Simulation summary

BaO3Zr (space group I4/mcm, tetragonal) was studied in SevenNet-l3i5+D3(BJ) (machine-learned potential), where its bulk modulus B0 equals 147 GPa. Within PET-OMat-S (machine-learned potential), cubic CsHgCl3 (space group Pm-3m) is found to have a bulk modulus B0 of 27 GPa. Li2Zn2AsP (space group P-4m2) was studied in PET-OMAD-S (machine-learned potential), where its bulk modulus B0 equals 62 GPa. C3Ge2Si5 (space group I-4m2, tetragonal) was studied in PET-OMat-S (machine-learned potential), where its bulk modulus B0 equals 131 GPa.